Simulation summary

CuZn3Te4 in P-43m, #215, +2% biaxial strain parallel to (110) by r2SCAN+SOC (remark: doubtful: the k-mesh, or the interpolation on it, may be too coarse) -> D(E) averaged from about 0.2 eV below to about 0.2 eV above E_F 0.462 states/eV per atom
Ga5N3Sb2 in R3m by HSE06 -> D(E) averaged from about 0.2 eV below to about 0.2 eV above E_F 0.172 states/eV per atom
Heusler TiRu2Al by GGA-PBEsol -> D(E) averaged from about 0.2 eV below to about 0.2 eV above E_F 0.911 states/eV per atom, mean carrier speed at the Fermi energy 3.430 10⁵ m/s, intraband plasma frequency ω_p (isotropic average) 4.916 eV, (ρλ)_avg over directions 7.978 10⁻¹⁶ Ω m²
Mg3Y2Lu in P4/mmm, #123 by PBEsol+SOC -> D(E) averaged from about 0.2 eV below to about 0.2 eV above E_F 1.233 states/eV per atom
YPd2Sn in Fm-3m by HSE06 -> D(E) averaged from about 0.2 eV below to about 0.2 eV above E_F 0.398 states/eV per atom, mean carrier speed at the Fermi energy 6.505 10⁵ m/s
CdSnSe2 in P4/mmm, on the lattice of CdPbSe2 by LDA -> D(E) averaged from about 0.2 eV below to about 0.2 eV above E_F 0.203 states/eV per atom, mean carrier speed at the Fermi energy 7.003 10⁵ m/s
Pb5Sn3 in R3m by N12 -> D(E) averaged from about 0.2 eV below to about 0.2 eV above E_F 0.227 states/eV per atom
Ta3WSi2 in Fmm2, #42 by r²SCAN -> D(E) averaged from about 0.2 eV below to about 0.2 eV above E_F 0.665 states/eV per atom, intraband plasma frequency ω_p (isotropic average) 3.981 eV, (ρλ)_avg over directions 13.16 10⁻¹⁶ Ω m²